Calculated properties

Cl_O defect in a-Ga-Zn-O (Ga/Zn = 1/2), mean over sites; HISS (remark: a learned potential made the glass; not checked against measurements); Fermi level, counted upwards from the conduction band minimum, at which the ion takes two electrons and parts into a neutral O vacancy and a distant ion (charge +1): -0.27 eV
O-site Cl dopant in a-InGaZnO4 (3 K/ps quench), at an O site originally bonded to Ga at 1.84 Å, In at 2.06 Å, In at 2.12 Å; r²SCAN (remark: a learned potential made the glass; not checked against measurements; one site in one model); Fermi level, counted upwards from the conduction band minimum, at which the ion takes two electrons and parts into a neutral O vacancy and a distant ion (charge +1): 0.40 eV
substitutional Cl at the O site in a-InGaZnO with In:Ga:Zn = 3:2:1, at an O site originally bonded to Zn at 2.01 Å, In at 2.04 Å, In at 2.10 Å; HSE06 (remark: a learned potential made the glass; not checked against measurements; one site in one model); Fermi level, counted upwards from the conduction band minimum, at which the ion takes two electrons and parts into a neutral O vacancy and a distant ion (charge +1): 0.50 eV